Relaxed structures from a DFT study of interstitial H near the interface of Al2SiO5 on GaN(0001)

They can include metastable forms and reference structures, such as a clean host or a free molecule. Learned potentials proposed many of the starting structures, and made any amorphous part.

A periodic cell (Al30Ga75H5N75O76Si15, charge -1), relaxed in HSE06:
276
Lattice="11.4785 0 0 -0.4415 11.47 0 0.5053 -0.5656 23.5528" pbc="T T T"
N 3.654 0.918 0.02
N 0.499 1.651 0.035
N 4.981 6.277 0.004
N 1.082 10.13 0.041
N 2.696 3.956 0.072
N 8.086 5.535 0.103
N 10.335 7.823 0.079
N 7.299 8.55 0.052
N 9.461 10.844 0.156
Ga 5.458 1.473 0.465
Ga 3.665 7.551 0.5
Ga 8.555 0.72 0.565
Ga 10.692 2.991 0.596
Ga 7.567 3.717 0.552
Ga 4.5 4.508 0.591
Ga 1.411 5.276 0.603
Ga 9.898 5.972 0.6
Ga 6.711 6.79 0.643
Ga 5.924 9.799 0.561
Ga 2.898 10.554 0.575
Ga 2.274 2.179 0.663
Ga 0.635 8.332 0.655
Ga 8.991 9.052 0.74
Ga -0.249 11.375 0.719
N 8.514 0.678 2.522
N 5.439 1.424 2.465
N 7.616 3.732 2.528
N 3.641 7.568 2.516
N 5.889 9.867 2.525
N 2.803 10.612 2.544
N 2.323 2.183 2.595
N 10.711 2.969 2.566
N 4.519 4.495 2.563
N 1.443 5.288 2.565
N 9.846 6.029 2.566
N 6.741 6.8 2.595
N 0.592 8.332 2.587
N -0.299 11.371 2.639
N 8.977 9.085 2.652
Ga 5.849 3.219 3.146
Ga 6.748 0.175 3.17
Ga 3.679 0.922 3.176
Ga 0.556 1.702 3.229
Ga 8.939 2.47 3.172
Ga 2.761 3.99 3.18
Ga 11.163 4.753 3.192
Ga 8.066 5.514 3.177
Ga 4.957 6.286 3.163
Ga 1.912 7.053 3.209
Ga 10.307 7.801 3.223
Ga 7.186 8.58 3.206
Ga 4.116 9.334 3.167
Ga 1.049 10.111 3.226
Ga 9.397 10.886 3.224
N 6.737 0.18 5.131
N 3.65 0.934 5.141
N 8.941 2.466 5.127
N 5.843 3.227 5.112
N 2.753 3.986 5.141
N 11.159 4.756 5.141
N 8.059 5.524 5.136
N 4.956 6.291 5.126
N 4.093 9.351 5.133
N 0.557 1.7 5.18
N 1.887 7.06 5.157
N 10.287 7.827 5.169
N 7.172 8.593 5.154
N 1.014 10.123 5.173
N 9.387 10.89 5.165
Ga 7.607 3.733 5.749
Ga 11.596 -0.085 5.809
Ga 8.501 0.691 5.78
Ga 5.407 1.456 5.77
Ga 2.328 2.211 5.801
Ga 10.703 2.977 5.772
Ga 4.519 4.507 5.755
Ga 1.446 5.272 5.773
Ga 9.832 6.031 5.753
Ga 6.718 6.801 5.754
Ga 3.653 7.57 5.783
Ga 0.578 8.341 5.802
Ga 8.94 9.101 5.775
Ga 5.846 9.866 5.783
Ga 2.779 10.623 5.804
N 8.5 0.696 7.729
N 5.387 1.469 7.719
N 10.699 2.982 7.72
N 7.598 3.731 7.702
N 4.499 4.514 7.711
N 1.44 5.283 7.718
N 9.832 6.039 7.692
N 6.702 6.808 7.705
N 3.639 7.573 7.729
N 8.926 9.107 7.723
N 5.829 9.876 7.737
N 11.572 -0.082 7.769
N 2.312 2.214 7.776
N 0.576 8.367 7.751
N 2.759 10.626 7.766
Ga 6.722 0.204 8.334
Ga 11.161 4.764 8.331
Ga 8.048 5.533 8.271
Ga 10.273 7.835 8.306
Ga 7.157 8.589 8.35
Ga 3.647 0.93 8.403
Ga 0.524 1.708 8.38
Ga 8.939 2.482 8.362
Ga 5.82 3.257 8.352
Ga 2.747 4.021 8.393
Ga 4.936 6.286 8.375
Ga 1.882 7.06 8.38
Ga 4.072 9.334 8.415
Ga 0.994 10.152 8.435
Ga 9.355 10.879 8.4
N 8.056 5.547 10.188
N 10.287 7.835 10.224
N 6.713 0.239 10.256
N 0.494 1.716 10.339
N 8.944 2.503 10.324
N 5.801 3.285 10.303
N 11.163 4.768 10.267
N 4.912 6.272 10.327
N 1.861 7.063 10.313
N 7.139 8.581 10.299
N 3.642 0.925 10.377
N 2.716 4.035 10.367
N 4.064 9.306 10.367
N 0.968 10.2 10.427
N 9.308 10.876 10.373
Ga 7.59 3.802 10.84
Ga 9.825 6.061 10.763
Ga 6.7 6.777 10.834
Ga 5.41 1.481 10.93
Ga 2.281 2.221 10.864
Ga 0.544 8.357 10.881
Ga 5.836 9.899 10.896
Ga 11.482 -0.041 11.023
Ga 8.443 0.726 10.952
Ga 10.695 3.039 10.976
Ga 4.479 4.528 11.043
Ga 1.385 5.321 11.015
Ga 8.92 9.033 10.965
Ga 3.605 7.527 11.083
Ga 2.792 10.593 11.092
H 9.129 8.707 12.451
O 9.757 5.758 12.574
O 6.761 6.307 12.594
O 5.972 10.403 12.602
O 2.227 2.095 12.713
O 7.596 3.808 12.699
O 0.802 8.33 12.681
O 8.351 1.062 12.829
O 5.479 1.849 12.787
O 3.497 7.025 12.842
O 11.069 0.396 12.872
O 11.088 3.211 12.858
O 4.121 4.161 12.92
O 1.055 5.498 12.915
O 3.165 10.332 12.87
Al 7.136 2.247 13.428
Al 8.207 5.424 13.406
Al 0.594 1.825 13.481
Al 3.859 2.243 13.561
Al 10.936 4.881 13.591
Al 2.154 6.591 13.819
Al 9.501 0.144 13.877
O 8.133 10.029 13.97
Si 0.521 8.894 14.139
Si 6.437 10.032 14.066
Al 6.303 6.978 14.182
Si 2.776 10.797 14.348
Si 4.25 4.733 14.467
O 8.076 6.956 14.476
O 5.888 8.584 14.473
O 1.192 10.324 14.47
O 3.535 0.866 14.556
O 9.197 4.517 14.63
O 10.502 8.73 14.616
O 5.536 5.567 14.834
Al 8.801 8.528 14.813
O 1.345 7.712 15.006
O 0.846 1.785 15.127
O 7.236 2.389 15.103
O 4.096 3.213 15.115
O 2.928 5.483 15.129
O 6.012 11.081 15.185
O 11.186 5.635 15.333
O 9.74 0.606 15.483
O 3.412 10.259 15.808
Si 9.76 5.039 16.051
Al 0.278 7.037 16.321
O 8.273 9.015 16.338
Al 1.006 1.049 16.63
Si 6.822 2.363 16.615
Al 5.06 11.039 16.619
Al 3.799 2.377 16.724
O 5.405 1.473 16.823
O 9.243 6.309 16.853
O 10.075 3.83 17.023
Al 2.691 5.071 17.04
Al 9.564 0.934 17.131
O 1.611 3.673 17.127
O 0.614 10.777 17.104
O 2.711 1.069 17.205
O 6.653 3.823 17.226
O 11.081 8.284 17.314
O 1.446 6.345 17.429
Al 2.484 10.682 17.353
O 7.894 1.524 17.575
O 11.171 1.602 17.707
O 4.027 3.914 17.674
Al 11.55 3.372 17.817
O 3.811 6.689 17.789
O 6.543 6.788 17.815
Si 7.981 9.551 17.763
O 6.421 10.107 17.807
Si 0.199 9.526 18.096
O 4.051 10.711 18.122
O 8.946 10.881 18.14
Al 8.261 6.692 18.259
O 1.849 9.143 18.274
Al 2.346 7.444 18.514
Al 5.58 4.117 18.567
Si 5.199 6.931 18.65
O 8.317 8.403 18.86
Al 5.305 10.184 19.208
O 8.747 5.332 19.334
H 6.12 0.453 19.378
Al 7.423 1.593 19.45
O 11.253 4.093 19.424
O 4.884 8.354 19.434
O 10.939 9.987 19.422
O 9.022 2.566 19.622
O 5.288 5.573 19.61
O 6.194 2.891 19.65
Si 9.625 4.09 19.782
Al 9.495 10.811 19.964
O 2.106 7.055 20.128
O 8.266 0.091 20.266
O 5.744 10.091 20.994
O 10.575 0.726 21.085
O 2.386 4.704 21.239
O 1.731 -0.386 21.285
O 1.369 2.544 21.29
O 9.511 7.195 21.297
O 6.426 7.451 21.338
O 3.099 9.263 21.343
O 7.448 1.886 21.41
O 4.56 2.559 21.418
O 9.985 3.806 21.414
Al 0.39 4.177 21.431
O 8.427 9.682 21.407
Al 9.305 2.056 21.493
Si 6.164 2.936 21.49
O 6.651 4.468 21.549
Al 5.644 5.865 21.544
O 0.398 5.997 21.503
Si 2.422 6.315 21.515
Al 4.714 8.478 21.45
O 0.373 8.594 21.511
Si 7.144 10.739 21.544
O 4.061 6.731 21.555
Al 0.768 0.952 21.708
Al 8.037 7.968 21.723
Al 3.008 3.175 21.778
Si 1.624 9.616 21.813
Si 10.98 7.28 21.884
H 4.102 0.36 22.554
H 8.567 4.954 22.637
H 9.963 10.21 22.697
N 7.35 -0.418 23.274
N 9.439 1.914 23.441
N 2.345 6.504 23.381
N 6.297 2.695 23.468
N 11.7 4.152 23.476
N 4.714 8.752 23.456

A periodic cell (Al60Ga150H9N150O152Si30, charge +1), relaxed in HSE06:
551
Lattice="11.037 11.47 0 -11.92 11.47 0 0.5053 -0.5656 23.5528" pbc="T T T"
N 4.995 6.301 0.004
N -4.243 8.555 0.048
N 7.23 8.617 0.044
N -10.456 10.124 0.024
N 3.125 12.405 0.032
N -6.173 14.706 0.028
N 0.499 1.66 0.062
N 2.749 3.95 0.078
N -3.385 5.525 0.089
N -1.189 7.823 0.102
N 0.974 10.136 0.058
N -2.112 10.852 0.096
N 9.394 10.873 0.071
N -8.324 12.366 0.097
N -0.019 13.145 0.076
N 2.242 15.429 0.079
N -3.881 17.017 0.063
N -1.636 19.316 0.059
Ga 3.627 7.56 0.547
Ga -3.472 12.168 0.523
Ga 8.026 12.189 0.506
Ga 4.929 12.967 0.498
Ga 3.202 19.003 0.506
Ga 1.445 5.279 0.64
Ga -1.589 5.977 0.636
Ga -4.775 6.785 0.641
Ga -5.611 9.799 0.576
Ga 5.836 9.841 0.56
Ga -8.651 10.537 0.605
Ga 2.795 10.57 0.599
Ga -6.542 12.873 0.593
Ga -1.303 14.478 0.6
Ga -4.344 15.202 0.575
Ga 7.138 15.183 0.551
Ga 4.056 15.976 0.572
Ga 0.951 16.753 0.604
Ga -2.054 17.475 0.596
Ga -5.218 18.331 0.64
Ga 0.147 19.796 0.643
Ga -0.776 2.98 0.66
Ga 0.586 8.329 0.691
Ga -2.549 9.057 0.735
Ga -11.791 11.373 0.7
Ga -0.353 11.382 0.727
Ga -9.656 13.664 0.699
Ga 1.769 13.669 0.687
Ga -7.458 16.058 0.707
Ga -2.982 20.558 0.706
N -3.882 3.73 2.519
N -7.86 7.558 2.51
N 3.616 7.566 2.54
N -5.628 9.863 2.537
N 5.838 9.883 2.524
N -3.454 12.151 2.496
N 8.026 12.156 2.481
N -6.515 12.899 2.535
N 4.945 12.916 2.477
N -4.332 15.209 2.524
N 4.062 15.963 2.542
N -0.786 2.971 2.601
N 1.437 5.286 2.592
N -1.649 6.027 2.587
N -4.755 6.793 2.591
N 0.56 8.332 2.616
N -2.537 9.089 2.649
N -8.714 10.604 2.563
N 2.747 10.622 2.559
N -11.817 11.374 2.62
N -0.356 11.377 2.642
N -9.62 13.665 2.628
N 1.834 13.662 2.61
N -1.264 14.448 2.559
N -7.414 15.983 2.625
N 0.973 16.759 2.559
N -2.107 17.508 2.552
N -5.198 18.285 2.589
N 0.119 19.799 2.574
N -2.977 20.572 2.624
Ga 0.532 1.694 3.248
Ga -2.569 2.463 3.178
Ga 2.74 3.991 3.236
Ga -0.33 4.758 3.224
Ga -3.432 5.511 3.192
Ga -6.539 6.28 3.166
Ga 4.949 6.314 3.207
Ga 1.884 7.06 3.244
Ga -1.207 7.808 3.245
Ga -4.322 8.575 3.217
Ga 7.154 8.605 3.2
Ga -7.396 9.324 3.183
Ga 4.073 9.35 3.182
Ga -10.475 10.107 3.227
Ga 0.997 10.12 3.248
Ga -2.131 10.887 3.237
Ga 9.353 10.898 3.21
Ga -5.197 11.632 3.199
Ga 6.266 11.66 3.166
Ga -8.284 12.382 3.214
Ga 3.191 12.401 3.197
Ga 0.066 13.177 3.237
Ga -3.019 13.931 3.185
Ga -6.087 14.694 3.192
Ga 5.386 14.697 3.162
Ga 2.299 15.467 3.182
Ga -0.789 16.231 3.19
Ga -3.878 17 3.185
Ga 1.442 18.524 3.207
Ga -1.65 19.285 3.211
N -2.557 2.466 5.132
N -3.432 5.521 5.148
N -6.534 6.286 5.126
N 7.149 8.601 5.148
N -7.404 9.344 5.143
N 4.066 9.358 5.144
N -5.198 11.644 5.149
N 6.272 11.657 5.127
N -3.003 13.931 5.134
N -6.089 14.699 5.139
N 5.388 14.702 5.122
N 2.298 15.459 5.14
N -0.783 16.225 5.137
N -3.88 16.995 5.136
N 0.538 1.697 5.191
N 2.74 3.989 5.181
N -0.334 4.759 5.169
N 4.942 6.3 5.152
N 1.867 7.064 5.188
N -1.213 7.828 5.189
N -4.321 8.587 5.165
N -10.491 10.121 5.171
N 0.985 10.126 5.193
N -2.117 10.888 5.18
N 9.36 10.897 5.153
N -8.289 12.399 5.165
N 3.183 12.407 5.156
N 0.088 13.17 5.185
N 1.428 18.528 5.152
N -1.658 19.299 5.156
Ga 0.09 -0.088 5.81
Ga 2.307 2.204 5.815
Ga -0.794 2.976 5.787
Ga -3.886 3.735 5.768
Ga 4.51 4.514 5.781
Ga 1.428 5.277 5.807
Ga -1.664 6.036 5.783
Ga -4.774 6.795 5.771
Ga 6.709 6.81 5.766
Ga -7.841 7.559 5.786
Ga 3.637 7.58 5.806
Ga 0.552 8.347 5.833
Ga -2.556 9.098 5.806
Ga 8.92 9.105 5.769
Ga -5.647 9.858 5.795
Ga 5.824 9.874 5.787
Ga -8.723 10.612 5.809
Ga 2.751 10.627 5.824
Ga -0.35 11.387 5.832
Ga -3.437 12.159 5.805
Ga 8.035 12.162 5.785
Ga -6.526 12.92 5.785
Ga 4.945 12.929 5.777
Ga 1.861 13.686 5.806
Ga -1.238 14.449 5.783
Ga -4.322 15.208 5.769
Ga 4.061 15.978 5.769
Ga 0.985 16.74 5.773
Ga -2.105 17.505 5.755
Ga 0.114 19.806 5.795
N -0.787 2.979 7.739
N -3.884 3.737 7.723
N 4.499 4.515 7.731
N -1.654 6.043 7.726
N -4.777 6.802 7.723
N 6.698 6.807 7.711
N -7.842 7.558 7.73
N 3.636 7.578 7.749
N 8.917 9.107 7.716
N -5.65 9.87 7.745
N 5.818 9.877 7.742
N 8.043 12.166 7.735
N -6.533 12.933 7.73
N 4.936 12.938 7.727
N -1.23 14.45 7.73
N -4.322 15.205 7.717
N 4.051 15.982 7.725
N 0.987 16.746 7.717
N -2.097 17.508 7.693
N 0.123 19.825 7.742
N 0.078 -0.086 7.768
N 2.303 2.203 7.78
N 1.431 5.282 7.752
N 0.56 8.367 7.787
N -2.553 9.1 7.76
N -8.729 10.617 7.77
N 2.742 10.627 7.789
N -0.356 11.385 7.798
N -3.426 12.164 7.752
N 1.856 13.686 7.779
Ga -3.434 5.536 8.31
Ga 7.151 8.59 8.348
Ga 6.268 11.672 8.347
Ga -0.77 16.234 8.338
Ga -3.876 17.008 8.287
Ga -1.659 19.303 8.306
Ga 0.52 1.697 8.383
Ga -2.551 2.477 8.373
Ga 2.746 4.004 8.385
Ga -0.334 4.763 8.354
Ga -6.539 6.282 8.392
Ga 4.938 6.292 8.388
Ga 1.881 7.07 8.391
Ga -1.211 7.83 8.37
Ga -4.327 8.583 8.373
Ga -7.406 9.321 8.402
Ga 4.063 9.343 8.432
Ga -10.501 10.139 8.416
Ga -2.13 10.877 8.428
Ga 9.34 10.876 8.396
Ga -5.202 11.664 8.353
Ga -8.275 12.395 8.393
Ga 3.192 12.407 8.407
Ga 0.076 13.178 8.397
Ga -2.985 13.951 8.378
Ga -6.096 14.722 8.357
Ga 5.373 14.724 8.362
Ga 2.295 15.488 8.397
Ga 1.435 18.522 8.371
Ga 0.985 10.149 8.475
N -3.411 5.549 10.238
N -3.861 17.024 10.208
N -1.637 19.303 10.225
N -2.534 2.495 10.34
N -0.318 4.759 10.305
N 4.926 6.27 10.344
N 1.885 7.069 10.325
N -1.18 7.819 10.312
N -4.338 8.578 10.318
N 7.142 8.577 10.289
N -7.404 9.293 10.348
N -5.202 11.695 10.281
N 6.265 11.702 10.277
N -2.974 13.975 10.341
N -6.103 14.744 10.306
N 5.367 14.746 10.312
N -0.762 16.236 10.279
N 1.428 18.522 10.305
N 0.509 1.696 10.354
N 2.729 3.997 10.354
N -6.541 6.266 10.351
N 4.063 9.318 10.391
N -10.521 10.182 10.408
N -2.168 10.877 10.404
N 9.302 10.873 10.368
N -8.264 12.39 10.365
N 3.194 12.408 10.376
N 0.057 13.181 10.363
N 2.274 15.5 10.375
N 0.974 10.186 10.495
Ga -2.091 17.535 10.781
Ga 2.296 2.192 10.876
Ga -3.887 3.799 10.862
Ga 1.428 5.307 10.934
Ga -1.655 6.042 10.85
Ga -4.765 6.782 10.89
Ga 6.711 6.785 10.862
Ga 0.572 8.339 10.948
Ga -5.644 9.888 10.916
Ga 5.846 9.887 10.897
Ga -6.498 12.947 10.931
Ga 4.961 12.949 10.934
Ga 1.84 13.693 10.89
Ga -4.321 15.28 10.85
Ga 0.105 19.808 10.866
Ga -0.777 3.007 10.96
Ga 4.492 4.514 11.009
Ga -2.569 9.039 11.007
Ga 8.915 9.03 10.967
Ga -8.693 10.581 11.001
Ga 11.035 11.404 11.008
Ga -3.475 12.201 10.967
Ga 8 12.185 10.957
Ga -1.221 14.505 10.987
Ga 4.042 15.99 11.03
Ga 0.945 16.786 11.01
Ga 3.634 7.535 11.097
Ga 2.81 10.621 11.116
Ga -0.437 11.429 11.053
Ga 3.171 18.992 11.073
H -2.435 8.756 12.506
H -2.801 20.215 12.459
O -5.538 10.347 12.642
O 6.046 10.277 12.621
O -2.137 17.261 12.605
O -5.105 17.866 12.645
O -3.893 3.82 12.716
O -1.685 5.657 12.696
O -4.613 6.416 12.68
O -4.322 15.329 12.711
O 0.377 19.732 12.668
O 2.277 1.968 12.752
O 1.18 5.485 12.829
O 0.923 8.22 12.777
O -8.327 10.338 12.778
O 7.914 12.517 12.843
O -3.574 12.565 12.848
O -6.416 13.331 12.799
O 5.034 13.286 12.805
O 1.804 13.554 12.756
O 3.081 18.51 12.838
O -0.411 0.364 12.874
O -0.331 3.153 12.87
O 4.119 4.162 12.863
O 3.543 7.109 12.882
O 3.294 10.587 12.896
O -0.842 11.874 12.908
O -0.818 14.673 12.876
O 3.729 15.635 12.908
O 0.631 16.948 12.917
Al 6.694 13.716 13.419
Al -4.766 13.771 13.442
Al -3.688 16.94 13.437
Al 0.617 1.745 13.48
Al -0.32 4.833 13.46
Al -3.276 5.436 13.512
Al 0.161 13.296 13.515
Al -8.023 13.685 13.567
Al 3.439 13.724 13.581
Al -0.964 16.341 13.594
Al 2.094 6.734 13.741
Al 1.739 18.045 13.792
Al 9.069 11.602 13.884
Al -2.413 11.658 13.891
O 8.182 10.017 14.042
Si 6.489 10.012 14.105
Si -5.061 10.087 14.124
O -3.381 10.117 14.067
Si 0.071 20.311 14.111
Si 0.516 8.875 14.209
Si -8.749 10.728 14.239
Al 6.31 6.986 14.254
Al -5.097 7.067 14.276
O -10.34 10.336 14.329
Si 4.184 4.774 14.385
Si 2.868 10.861 14.406
Si 3.874 16.235 14.437
O -1.018 8.988 14.522
O 1.353 10.224 14.468
O -3.331 7.071 14.621
O 5.956 8.596 14.641
O -5.556 8.652 14.636
O -8.156 12.214 14.6
O -2.699 15.976 14.626
O -3.836 18.429 14.596
O -1.403 20.146 14.62
O 3.046 12.435 14.73
O 5.497 5.546 14.815
O -5.904 5.629 14.83
O -2.739 4.514 14.912
Al 8.829 8.533 14.921
Al -2.672 8.678 14.934
O 0.931 19.163 15
O 0.907 1.693 15.142
O 2.901 5.57 15.066
O 1.105 7.566 15.067
O 6.798 13.813 15.097
O -4.741 13.985 15.126
O -8.002 14.727 15.053
O 3.757 14.718 15.111
O 2.514 16.918 15.088
O -0.265 5.24 15.228
O 6.089 11.124 15.171
O -5.497 11.203 15.186
O 0.347 13.212 15.179
O -0.677 16.998 15.39
O 9.416 12.131 15.473
O -2.237 12.222 15.48
O -8.15 10.139 15.681
O 3.567 10.316 15.844
Si -1.667 4.741 16.012
Al -6.89 11.5 16.109
Si -2.128 16.399 16.069
Al -0.018 18.374 16.336
Al 0.061 6.799 16.42
Al 1.02 0.72 16.5
O -3.008 9.196 16.516
O 8.592 9.204 16.459
Al 0.654 12.475 16.647
Al 3.376 13.741 16.627
Si -5.218 13.932 16.616
Si 6.328 13.879 16.581
Al 5.214 11.031 16.651
O -6.713 13.199 16.699
Al -8.465 14.013 16.707
O -1.321 3.344 16.808
O 4.988 12.92 16.818
O 1.804 3.521 16.941
Al 2.742 5.165 16.905
O -10.735 10.493 16.886
O 0.777 10.721 16.911
O -1.833 15.078 16.945
O -2.641 17.627 16.926
O -1.702 6.091 16.964
Al 9.089 12.718 17.018
O 1.163 15.057 17.049
Al 2.324 16.419 16.982
O -9.213 12.399 17.14
Al -2.522 12.521 17.091
O 6.152 15.319 17.227
O -0.307 8.259 17.308
Al -8.884 10.521 17.305
O 2.308 12.517 17.323
O 1.414 6.225 17.413
Al 2.662 10.698 17.389
O -5.191 15.347 17.37
O 1.184 17.736 17.42
O -0.737 19.54 17.4
Al 0.259 3.189 17.646
O 3.988 4.036 17.616
O -4.199 13.015 17.601
O 7.418 13.078 17.556
O 3.563 17.944 17.635
O 3.829 6.683 17.735
O 6.593 6.846 17.723
O 3.549 15.219 17.696
O -0.137 1.332 17.845
O 6.529 10.138 17.795
Al -0.335 14.809 17.809
O -4.666 6.799 17.889
Si 0.404 9.506 17.936
Si 8.129 9.673 17.872
O -7.217 10.769 17.882
O -0.672 12.924 17.919
Si -3.197 9.55 18.037
Si -0.049 20.81 18.008
O 2.023 9.1 18.145
O -9.43 9.021 18.205
O 4.221 10.813 18.213
Al -2.925 6.645 18.289
O -2.42 11.1 18.252
O 8.953 11.153 18.252
Al -3.629 18.198 18.261
O -4.665 10.02 18.412
Si -6.12 6.788 18.532
Al 2.338 7.376 18.461
Al -6.45 15.634 18.509
Al 2.184 18.795 18.492
Si 5.252 6.959 18.563
Al 5.072 15.454 18.59
O -2.679 8.282 18.895
O 8.369 8.431 18.879
Al -6.214 9.873 19.02
O -0.082 4.026 19.116
O -6.74 8.183 19.212
O -0.166 10.218 19.232
O -6.205 13.969 19.244
O -0.681 21.603 19.218
O -2.559 5.207 19.275
Al 5.433 10.098 19.25
Al -1.097 11.647 19.299
Al 10.341 11.585 19.282
O -0.649 15.624 19.335
O 4.929 8.343 19.356
Al 7.149 13.189 19.424
Al -4.48 13.429 19.436
O -3.197 16.837 19.396
O -2.236 2.474 19.482
O 5.388 5.606 19.547
O -2.835 14.097 19.483
O 5.786 14.25 19.649
O 4.912 16.962 19.56
Si -1.609 4.008 19.662
Si -2.236 15.634 19.764
H -6.83 13.579 19.917
O 6.674 11.548 20
O 2 7.001 20.055
O 1.661 18.444 20.06
O -4.119 12.112 20.656
O -5.989 10.164 20.848
O -0.722 0.891 20.916
O -1.258 12.43 20.895
O 5.346 10.043 21.108
O -4.56 14.381 21.19
O 1.575 2.558 21.319
O -1.232 3.766 21.285
O 2.355 4.726 21.319
O -5.137 7.504 21.278
O -8.468 9.145 21.316
O 2.882 9.15 21.343
O -10.167 11.084 21.277
O 1.202 11.116 21.346
O 0.97 14.044 21.306
O 1.891 16.194 21.286
O -2.513 18.803 21.317
O -2.079 7.162 21.37
O 6.348 7.38 21.36
O -3.392 9.746 21.371
O 8.016 9.817 21.363
O -7.314 13.366 21.437
O 7.266 13.471 21.353
Al -2.703 13.567 21.429
O 4.182 14.144 21.408
O -1.9 15.275 21.365
Al -5.819 5.864 21.521
O 0.381 6.021 21.548
Si 2.294 6.359 21.507
O 3.929 6.782 21.514
Al -6.826 8.483 21.51
Al 4.523 8.496 21.524
O 0.198 8.631 21.49
Si -4.584 10.791 21.511
Si 6.761 10.791 21.506
Si 5.822 14.418 21.518
O -6.895 15.632 21.528
Al -0.03 15.686 21.496
O 6.282 15.96 21.503
O -0.159 17.489 21.462
Si 1.989 17.81 21.495
O 3.621 18.176 21.519
O -0.138 20.089 21.451
Al -1.99 2.121 21.551
Al 0.569 4.171 21.63
Al 5.428 5.89 21.552
Al -3.531 8.048 21.705
Al 7.904 8.095 21.691
Al 0.921 1.01 21.757
Al 3.274 3.247 21.754
Si -9.909 9.594 21.802
Si 1.463 9.617 21.837
Al 0.327 12.503 21.78
Al 2.601 14.68 21.786
Si -0.595 7.283 21.91
Si -6.015 14.301 21.9
Si -1.024 18.788 21.855
H -2.921 4.987 22.623
H -1.61 10.208 22.631
H 9.896 10.236 22.607
H 3.58 11.831 22.567
H -7.82 11.863 22.63
H -3.319 16.45 22.599
N -4.739 11.073 23.287
N 6.739 11.134 23.265
N -1.993 1.919 23.441
N 2.309 6.515 23.411
N -2.573 13.367 23.36
N 5.877 14.157 23.414
N 1.874 17.985 23.358
N 0.243 4.144 23.543
N -5.997 5.706 23.524
N -6.823 8.749 23.462
N 4.61 8.757 23.492
N -0.258 15.635 23.485
